Simulation summary

Calculations on an O atom (bonded to 3 In and 1 Zn at 2.02 to 2.23 Å) in amorphous mixed oxide of indium, gallium and zinc in the atomic proportions 5:1:6 (defect-free, quenched sample 1) with HSE06 on r2SCAN geometries (remark: such values missed their lab check; a learned potential made the glass) yield a ¹⁷O NMR quadrupolar coupling parameter C_Q of 2.31 MHz.